Computed values

With r2SCAN+rVV10, we obtain for an N atom (bonded to 4 Al of the surface) of reacted NF3 (split into N (on Al) and 3 × F (on Al)) on pristine aluminum (111) substrate (adsorption density 0.91 nm⁻²) (remark: other products may be lower) a shortest bond length N-Al (to the surface) of 1.87 Å, a longest bond length N-Al (to the surface) of 1.96 Å and a height above the adsorbate-free surface's top heavy atom of 0.4 Å.